DFT results

Within r²SCAN+rVV10, AgHIF (Cmc21, no. 36) is found to have a shear modulus of 6 GPa and a Young's modulus of 15 GPa.
HoMo15C8 (P1, no. 1) was studied in DFT-r2SCAN, where its density equals 9.22 g/cm³, its energy above competing phases equals 47 meV/atom and its states at Fermi level equals 0.50 per eV per atom.
Within DFT-r2SCAN, Nb6O (Pmma, no. 51) is found to have a shear modulus of 52 GPa and a Young's modulus of 142 GPa.
InVO2F4 (P-1, no. 2) was studied in r²SCAN+rVV10, where its energy of formation equals -2.7 eV/atom.